When an In atom (bonded to 6 O; 3.20 Å from the defect) at interstitial H (charge -1; as a hydroxyl; nearest metals In at 2.5 Å, Zn at 2.6 Å, In at 2.7 Å, In at 2.7 Å and In at 3.0 Å) in In-Ga-Zn oxide (amorphous, 4:1:1 metal atomic ratio) is calculated with LAK on r²SCAN geometries (remark: such values missed their lab check, which had only other elements; a learned potential made the glass; it may ionize in a larger cell; metals trap two of the electrons, and in HSE06 such forms are almost never as stable as charge +1), the indium-115 quadrupolar coupling C_Q is 191 MHz.
We ran ωB97X-D3(BJ) on gaseous C2F5CH=CH2 (name: 3,3,4,4,4-pentafluoro-1-butene) and found that its internuclear distance of the C–H bond is 1.084 Å, its shortest C–C bond is 1.322 Å, its longest C–C bond distance is 1.550 Å, its shortest C–F bond length is 1.340 Å and its max. C-F bond distance is 1.355 Å.
When the B_C–B_C center in zinc blende carborundum (ground-state configuration in each charge state) is calculated with HSE06 (remark: not checked against measurements), the change in charged-state formation energy at EF = VBM, q = -1, hydrostatic ΔV/V = -1.5% is 213 meV, the change in charged-state formation energy at EF = VBM, q = -1, hydrostatic ΔV/V = +1.5% is -212 meV, the change in defect formation energy at -2% biaxial strain in the (001) plane, most favorable orientation, charge state -1, Fermi level at the VBM is 136 meV, the change in defect formation energy at +2% biaxial strain in the (001) plane, most favorable orientation, charge state -1, Fermi level at the VBM is -603 meV, the ΔE_form (-1% strain, uniaxial stress ∥ [110], q = -1, EF at VBM, most stable orientation) is -69 meV and the ΔE_form (+1% strain, uniaxial stress ∥ [110], q = -1, EF at VBM, most stable orientation) is -162 meV.
We ran HSE06 on r²SCAN+rVV10 geometries on zinc blende AlN with Sc on 33.3% of the cation sites (stress-free, one quasi-random Al32Sc16N48 cell) (remark: not checked against measurements) and found that its E − Ewz is 122.6 meV per formula unit.
When the aqueous conversion of [In(CH4N2S)(H2O)5]³⁺ (octahedral, singlet, ligand bound by 1 S) to [In(CH4N2S)(H2O)6]³⁺ (pentagonal bipyramidal, singlet, ligand bound by 1 S) (balanced by liquid water; ligand, in any protonation state: thiourea) is calculated with LC-ωPBE-D3(BJ)/SMD//B3LYP-D4 with no outer waters (remark: not checked against measurements), the standard-state Gibbs free energy change (25 °C) is 28.4 kJ mol⁻¹.
When a free-standing 0.81 nm diameter [111] nanowire of Ir (iridium) (space group Fm-3m) (24 atoms per unit cell, T = 300 K, transport along the wire axis) is calculated with r²SCAN (remark: not checked against measurements; magnetic here, unlike the bulk, perhaps spuriously; functionals differ widely on its moments; another spin state competes; the k-mesh may miscount a channel), the conductance in the ballistic limit (Fermi energy shifted by -0.2 eV) is 3.63 G₀, the conductance in the ballistic limit (Fermi energy shifted by -0.1 eV) is 2.44 G₀, the conductance in the ballistic limit (Fermi energy shifted by +0.1 eV) is 1.73 G₀ and the conductance in the ballistic limit (Fermi energy shifted by +0.2 eV) is 3.07 G₀.
We ran ωB97X-D3(BJ) on the product complex of the gas-phase ligand exchange SnCl2 + Zn(C2H5)2 → Sn(C2H5)Cl + Zn(C2H5)Cl (singlet) and found that its Zn–Cl separation for the bond created by the reaction is 2.32 Å and its Zn-Cl MBO (bond formed on reaction) is 0.56.
When an In atom (bonded to 6 O; 2.99 Å from the defect) at interstitial H (charge -1; as a hydroxyl; nearest metals Zn at 2.4 Å, In at 2.6 Å, In at 3.0 Å, Ga at 3.2 Å and Ga at 3.2 Å) in low-density amorphous structure of InGaZnO4 at 5.24 grams per cubic centimetre is calculated with r²SCAN (remark: such values missed their lab check, which had only other elements; a learned potential made the glass; metals trap two of the electrons, and in HSE06 such forms are almost never as stable as charge +1; includes a lasting rearrangement of the glass), the indium-115 quadrupolar coupling C_Q is -307 MHz and the asymmetry ηQ of the quadrupole coupling tensor is 0.87.
We ran ωB97M-V//ωB97X-D3(BJ) on the reactant complex (RC) of Al(CH3)3(g) + cyclo[OSiH2OSiH2OSiH2](g) → Al(OSiH2OSiH2OSiH2CH3)(CH3)2(g) (singlet; second reactant: a molecular model of a siloxane ring of three Si; surface modeled: silica) (remark: not checked against measurements) and found that its H_rel (298 K, separated reactants as zero) is -59.4 kJ mol⁻¹.
We ran transition-state theory on PBE0-D3(BJ) on the gas-phase reaction GeMe3(OEt) → GeMe3(OH) + C2H4 (remark: not checked against measurements) and found that its log10 of the high-pressure-limit rate constant in s⁻¹ at 200 °C is -15.2, its log10 of the high-pressure-limit rate constant in s⁻¹ at 300 °C is -10.1 and its log10 of the high-pressure-limit rate constant in s⁻¹ at 400 °C is -6.6.
When bcc-W(110)/C/bcc-W(110) with an interfacial C areal density of 7 nm⁻² (written bottom/top, parallel close-packed rows) is calculated with r²SCAN (remark: an idealized interface), the carbon net Bader charge per unit area is -11.7 e/nm².
We ran PBE0-D3(BJ) on gaseous In(allyl) and found that its interatomic distance between the central indium atom and the carbon atom of the ligand is 2.539 Å, its IAO charge on the central In is 0.36 e and its QTAIM charge on the central In is 0.52 e.
When the aqueous conversion of [Ce(OH)4(H2O)2] (distorted octahedral, singlet) to [Ce(OH)4(H2O)3] (pentagonal bipyramidal, singlet) (balanced by liquid water) is calculated with r²SCAN-D4/SMD//B3LYP-D4 with no outer waters (remark: not checked against measurements), the standard-state Gibbs free energy change (25 °C) is 15.6 kJ mol⁻¹.
When CH2CCCHCHC* → CHCCCHCHC* + H* on Rh(211) is calculated with optB88-vdW//rev-vdW-DF2 (remark: not checked against measurements), the reaction energy at infinite separation of the adsorbed species is -0.05 eV.
In experiments on Ni2Si (Pnma), the work function is 4.94 eV. When the (101) surface of Ni2Si (space group Pnma) (outer planes as cut: Ni/Ni/Si/Ni at depths of 0.0/0.9/1.1/1.4 Å, axes: 5.0 × 3.7 × 7.0 Å) is calculated with optB88-vdW//rev-vdW-DF2 (remark: not checked against measurements), the workfunction is 4.9 eV.
We ran r²SCAN on r²SCAN+rVV10 geometries on WS2 (2H polytype, P63/mmc) containing 5.7×10²⁰ As atoms per cm³ on 1.56% of its S lattice sites (bulk layered material, ordered neutral dopants, lattice constants fixed at pristine r2SCAN+rVV10 values, SOC neglected) (remark: not checked against measurements) and found that its VBM energy of the doped crystal relative to the pristine VBM, after alignment at the host cores is 0.059 eV, its fraction of spectral weight preserved at the valence band edge is 98 %, its As character of the VBM is 1.5 %, its CBM energy of the doped crystal relative to the pristine CBM, after alignment at the host cores is 0.017 eV, its band-unfolding weight of the CBM state is 98 % and its projection of the CBM state onto As is 0.2 %.
We ran LAK on r²SCAN geometries on an O vacancy holding one H (charge 0; with one electron trapped on metals) in Ga2O3 with an amorphous structure (remark: not checked against measurements; a learned potential made the glass; such forms are almost never the stable ones; some sites may ionize in a larger cell) and found that its standard deviation σ of the entire electron paramagnetic resonance spectrum due to indium, gallium and hydrogen hyperfine splittings, mean of 23 sites is 113.1 mT, its rms width of the whole ESR spectrum from In, Ga and H hyperfine splittings (smallest of 23 sites) is 40.8 mT, its second-moment width √M2 of the whole EPR spectrum from In, Ga and H hyperfine couplings (highest of 23 sites) is 194.1 mT and its spread in overall ESR rms width from combined In, Ga and H hfs (1σ over 23 sites) is 43.4 mT.
We ran HSE06 on r²SCAN geometries on an O atom (bonded to 1 In and 3 Zn; 3.33 Å from the defect) at an O vacancy (charge 0; the missing O was bonded to 1 In, 1 Ga and 1 Zn; nearest metals In at 1.9 Å, Zn at 2.0 Å, Ga at 2.0 Å, Zn at 3.2 Å and Zn at 3.3 Å) in In-Ga-Zn oxide (amorphous, 1:1:4 metal atomic ratio) (remark: such values missed their lab check; a learned potential made the glass; it may ionize in a larger cell) and found that its ¹⁷O quadrupolar coupling constant C_Q is -2.05 MHz.
We ran GGA-PBEsol on Bi8INi8S (space group P4) (crystal structure from r2SCAN) and found that its ⟨vF⟩ is 3.23 ×10⁵ m/s.
When a C atom (bonded to H, O and 2 C; C-O 1.43 Å, C-C 1.52 Å; one of 3 alike) of intact adsorbed Ti(OiPr)4 on hydroxylated α-Al2O3(0001) (15.3 bridging OH/nm²) (surface concentration Γ = 0.73 nm⁻²) is calculated with HSE06 ΔSCF on r²SCAN+rVV10 geometries (remark: not checked against measurements), the core-level C 1s binding-energy shift (relative to C bonded to H, O and 2 C in gaseous Ti(OiPr)4) is -0.71 eV.
When an isolated Au⁰–Au⁰ atom pair (lowest state found, head-on (180° c.m. scattering), c.m. energies) is calculated with scalar-relativistic Hartree-Fock (remark: not checked against measurements), the r_min(E = 1000 eV) is 0.793 Å and the r_min(E = 3000 eV) is 0.597 Å.
We ran r²SCAN+rVV10//rev-vdW-DF2 on *MoO2I2 → *MoO2I + *I on Mo(110) predosed with oxygen to 10.7 atoms nm⁻² (slab area 1.12 × 10⁻¹⁴ cm² per cell) (remark: the same calculation in rev-vdW-DF2 missed its lab check on clean surfaces' barriers; the layer rearranges into a higher form than its reference, and a lower one may exist; it may split as it lands; the layer has a lower arrangement that the search missed; the barrier may be far too high, as the path may not begin at the reactant's lowest pose; no saddle was found on the path) and found that its energy of the highest point on the proposed path relative to the adsorbed reactant is 0.43 eV.
We ran r²SCAN+rVV10//rev-vdW-DF2 on the reaction HI* → H* + I* on Si-terminated HfSi(210) (axes b < c < a) (remark: not checked against measurements) and found that its reaction energy at infinite separation of the adsorbed species is -1.39 eV.
When the reaction AlH(N(CH3)2)2* → Al(N(CH3)2)2* + H* on Al-terminated γ-TiAl(110) is calculated with optB88-vdW//rev-vdW-DF2 (remark: the same calculation in rev-vdW-DF2 missed its lab check), the Ea from the adsorbed reactant is 0.30 eV and the saddle-point energy with respect to the gaseous reactant is -2.56 eV.
We ran r²SCAN+rVV10 on the etch step *NH + HF(g) → F (on 1 Si) + *NH-H (HF splitting its H-F bond; once the site has reacted with 1 HF) on bare (10-10) surface of β-Si3N4 (simulation box with 1.32 nm² in-plane area) (remark: the surface is metastable, as it has a lower form) and found that its N-H distance at the transition state (a bond that the reaction forms) is 1.56 Å, its scissile F–H bond length in the transition structure is 1.00 Å and its ν_imag(TS) (lower bound) is 453 cm⁻¹.
We ran r²SCAN on a Ga atom (bonded to 5 O; 3.99 Å from the defect) at an O vacancy holding one H (charge +1; as H on metal; the missing O was bonded to 3 Ga; nearest metals Ga at 1.8 Å, Ga at 2.0 Å, Ga at 2.0 Å, Zn at 3.2 Å and Ga at 3.4 Å) in amorphous GaZnO_x (Ga/Zn = 5/1) (remark: such values missed their lab check; a learned potential made the glass; includes a lasting rearrangement of the glass) and found that its C_Q (e²qQ/h) of ⁷¹Ga is 19.6 MHz and its asymmetry ηQ of the quadrupole coupling tensor is 0.22.
We ran r²SCAN on silicon-doped wurtzite AlN (6.25% of the cation sites) with 2.08% compensating cation vacancies (unstressed, disorder represented by a single Al44Si3N48 quasirandom cell) (remark: the same calculation in r2SCAN+rVV10 missed its lab check) and found that its thickness coupling coefficient kt² is 6.5 %.
When the reaction of H3O⁺(aq) with the Ta2O5 model cluster TaO(OH)2-OTaO(OH)2 that hydrolyzes the Ta–O bond (1 further explicit water, etchant at 1 mol/L, hydrolysis) is calculated with ωB97M-V/C-PCM//B3LYP-D4 (remark: this method missed its lab check; rough, as its top isn't a saddle; the metal has fewer neighbors than in many solids, so may react far more easily than its film; the metal may hold too few waters; with so few waters the separated reactants lie too high, so the etchant seems too reactive; ωB97M-V's barriers on metals are below measured ones; forms with a further bridge, which can be much lower, were left out), the maximum Gibbs energy rise from the reactants or any minimum to a later transition state at 25 °C is 119.2 kJ mol⁻¹ and the log10(k_Eyring/s⁻¹) per bond at 25 °C with 1 mol/L etchant is -8.1.
We ran r²SCAN on slip by 1/6[11-2] on (111) in ZnSe (zinc(II) selenide) (space group F-43m) (glide set, p = 2×10²⁰ cm⁻³) (remark: not checked against measurements) and found that its unstable SFE with out-of-plane relaxation only is 677 mJ/m², its position of the unstable stacking fault as a fraction of the slip vector (normal relaxation only) is 0.5, its maximum restoring stress, relaxation along the plane normal only is 9.75 GPa and its generalized stacking fault energy (GSFE) at the end of the slip path, relaxed only normal to the fault plane is 18.7 mJ/m².
When an O atom (bonded to 3 In at 2.05 to 2.14 Å) in In-Ga-Zn oxide (amorphous, 2:2:1 metal atomic ratio) (undefected host, quenched structure no. 2) is calculated with LAK on r²SCAN geometries (remark: such values missed their lab check; a learned potential made the glass), the ¹⁷O quadrupolar coupling constant C_Q is 3.06 MHz.
When one triplet O2 molecule in 7 at.% F-doped silica glass (SiOF) modeled as Si36F8O68 (single-cell bottleneck, ring: 9 Si + 9 O, centre to nearest atom of unperturbed glass: 1.72 Å, shortest contact: O–F 2.45 Å) is calculated with rev-vdW-DF2 on r²SCAN+rVV10 geometries (remark: not checked against measurements; the glass is a bond-switching model; the search can miss sites where the gas takes an electron or reacts), the percolation barrier for permeation through the glass, measured from the free gas is 0.79 eV and the diffusion energy barrier ΔE_diff (top of the easiest pathway through the glass, with the lowest-energy site as zero) is 1.03 eV.
When Zr on Si's site paired with one Si vacancy in ZrSi (space group Cmcm) is calculated with RPBE + transition-state theory with r²SCAN vibrations (remark: the same calculation in r2SCAN missed its lab check on diffusion in compounds), the log10 of the defect diffusion coefficient along the a axis in cm²/s at 300 °C is -32.9.